Computed values

Nb2Mo2C3 (C2/m, #12) by r²SCAN -> Bader volume averaged over Nb sites 12.2 Å³, Bader volume averaged over Mo sites 14.5 Å³, Bader volume averaged over C sites 10.5 Å³
Ni2Cu3Zn3 (Pmmm, #47) by r²SCAN -> Bader volume averaged over Ni sites 12.1 Å³, Bader volume averaged over Cu sites 11.8 Å³, Bader volume averaged over Zn sites 11.5 Å³
SrAu6Zn3 (P2_1/c, #14) by r²SCAN -> Bader volume averaged over Sr sites 17.7 Å³, Bader volume averaged over Au sites 22.1 Å³, Bader volume averaged over Zn sites 12.9 Å³
LaIrZn (Pnma, #62) by r²SCAN -> Bader volume averaged over La sites 20.7 Å³, Bader volume averaged over Ir sites 26.1 Å³, Bader volume averaged over Zn sites 15.3 Å³
C17H13ClCuN4O4 (P-1, #2) by r2SCAN+rVV10 -> Bader volume averaged over Cu sites 10.6 Å³, Bader volume averaged over C sites 9.7 Å³, Bader volume averaged over O sites 16.5 Å³, Bader volume averaged over N sites 10.8 Å³, Bader volume averaged over H sites 5.8 Å³, Bader volume averaged over Cl sites 34.4 Å³
LiZr3In4 (P4/mmm) by r²SCAN -> Bader volume averaged over Li sites 3.5 Å³, Bader volume averaged over Zr sites 18.6 Å³, Bader volume averaged over In sites 27.1 Å³
Mg2Ag3Au2 (C2/m, #12) by r²SCAN -> Bader volume averaged over Mg sites 5.9 Å³, Bader volume averaged over Ag sites 19.6 Å³, Bader volume averaged over Au sites 25.8 Å³
RbTl2ZnBr5 (I4/mcm, #140) by r2SCAN+rVV10 -> Bader volume averaged over Rb sites 28.3 Å³, Bader volume averaged over Tl sites 29.8 Å³, Bader volume averaged over Zn sites 13.4 Å³, Bader volume averaged over Br sites 36.5 Å³
Pt3InGa2 (P2_1/m, #11) by r²SCAN -> Bader volume averaged over Pt sites 21.1 Å³, Bader volume averaged over In sites 17.0 Å³, Bader volume averaged over Ga sites 12.1 Å³
Cr6MnFe (P4/mmm, #123) by r²SCAN -> Bader volume averaged over Cr sites 12.5 Å³, Bader volume averaged over Mn sites 13.1 Å³, Bader volume averaged over Fe sites 14.1 Å³
Fe(O2)F2 (P-1, #2) by r2SCAN+U+rVV10 -> Bader volume averaged over Fe sites 10.2 Å³, Bader volume averaged over O sites 14.5 Å³, Bader volume averaged over F sites 14.1 Å³
NiPtSi2 (P4mm, #99) by r²SCAN -> Bader volume averaged over Ni sites 11.9 Å³, Bader volume averaged over Pt sites 19.2 Å³, Bader volume averaged over Si sites 10.6 Å³
barium sulfate (BaSO4) (P2_1/c, #14) by r²SCAN -> Bader volume averaged over Ba sites 23.7 Å³, Bader volume averaged over S sites 3.5 Å³, Bader volume averaged over O sites 16.1 Å³
BiC3N3H6S6 (P-1) by r2SCAN+rVV10 -> Bader volume averaged over Bi sites 21.3 Å³, Bader volume averaged over C sites 8.3 Å³, Bader volume averaged over N sites 15.3 Å³, Bader volume averaged over H sites 3.6 Å³, Bader volume averaged over S sites 28.0 Å³
Ag4Se2S (C2/m, #12) by r²SCAN -> Bader volume averaged over Ag sites 19.1 Å³, Bader volume averaged over Se sites 24.1 Å³, Bader volume averaged over S sites 21.5 Å³
Y3Ru2Ag (P4/mmm) by r²SCAN -> Bader volume averaged over Y sites 15.3 Å³, Bader volume averaged over Ru sites 26.2 Å³, Bader volume averaged over Ag sites 27.8 Å³
Pd2SnBi (Pbcm, #57) by r²SCAN -> Bader volume averaged over Pd sites 19.7 Å³, Bader volume averaged over Sn sites 20.8 Å³, Bader volume averaged over Bi sites 25.2 Å³
Cs2CrNp2S6 (C2/m, #12) by r2SCAN+rVV10 -> Bader volume averaged over Cs sites 36.8 Å³, Bader volume averaged over Cr sites 10.5 Å³, Bader volume averaged over Np sites 19.9 Å³, Bader volume averaged over S sites 30.5 Å³
Ba6Ca2RuIr3O18 (Cm, #8) by r²SCAN -> Bader volume averaged over Ba sites 23.2 Å³, Bader volume averaged over Ca sites 10.5 Å³, Bader volume averaged over Ru sites 9.7 Å³, Bader volume averaged over Ir sites 10.9 Å³, Bader volume averaged over O sites 13.2 Å³
Sc2Pd9Ag (P4/mmm, #123) by r²SCAN -> Bader volume averaged over Sc sites 9.8 Å³, Bader volume averaged over Pd sites 17.0 Å³, Bader volume averaged over Ag sites 15.2 Å³
SrSc4Al5 (P4/mmm, #123) by r²SCAN -> Bader volume averaged over Sr sites 20.2 Å³, Bader volume averaged over Sc sites 12.8 Å³, Bader volume averaged over Al sites 27.8 Å³
molybdenum phosphide (MoP) (I4_1md, #109) by r²SCAN -> Bader volume averaged over Mo sites 13.6 Å³, Bader volume averaged over P sites 15.3 Å³
PdRu2O6 (P321, #150) by r²SCAN -> Bader volume averaged over Pd sites 11.1 Å³, Bader volume averaged over Ru sites 10.4 Å³, Bader volume averaged over O sites 10.2 Å³
KLiHg2F8 (P-1) by r²SCAN -> Bader volume averaged over K sites 18.0 Å³, Bader volume averaged over Li sites 3.4 Å³, Bader volume averaged over Hg sites 17.6 Å³, Bader volume averaged over F sites 15.2 Å³
Li2PbRuCl8 (P-1, #2) by r2SCAN+rVV10 -> Bader volume averaged over Li sites 3.8 Å³, Bader volume averaged over Pb sites 24.3 Å³, Bader volume averaged over Ru sites 12.5 Å³, Bader volume averaged over Cl sites 29.9 Å³
LaAgSe2 (Pm, #6) by r2SCAN+rVV10 -> Bader volume averaged over Ag sites 21.9 Å³, Bader volume averaged over La sites 21.9 Å³, Bader volume averaged over Se sites 29.3 Å³
Zr5SbAs2 (I4/mcm, #140) by r²SCAN -> Bader volume averaged over Zr sites 17.3 Å³, Bader volume averaged over Sb sites 30.8 Å³, Bader volume averaged over As sites 23.0 Å³
YRhO3 (C2/c, #15) by r²SCAN -> Bader volume averaged over Y sites 12.4 Å³, Bader volume averaged over Rh sites 11.8 Å³, Bader volume averaged over O sites 11.4 Å³
NaLi3TiS4 (P-43m, #215) by r²SCAN -> Bader volume averaged over Na sites 11.5 Å³, Bader volume averaged over Li sites 3.7 Å³, Bader volume averaged over Ti sites 9.9 Å³, Bader volume averaged over S sites 43.1 Å³
MgNiRuGe (F-43m) by r²SCAN -> Bader volume averaged over Mg sites 4.8 Å³, Bader volume averaged over Ni sites 13.8 Å³, Bader volume averaged over Ru sites 19.2 Å³, Bader volume averaged over Ge sites 14.8 Å³
C11H16Cl2N2O2Zn (P-1, #2) by r2SCAN+rVV10 -> Bader volume averaged over N sites 11.3 Å³, Bader volume averaged over H sites 5.6 Å³, Bader volume averaged over Zn sites 11.3 Å³, Bader volume averaged over C sites 9.3 Å³, Bader volume averaged over O sites 15.2 Å³, Bader volume averaged over Cl sites 32.6 Å³
CaPa2Se6 (C2/m) by r2SCAN+rVV10 -> Bader volume averaged over Ca sites 14.3 Å³, Bader volume averaged over Pa sites 20.0 Å³, Bader volume averaged over Se sites 39.6 Å³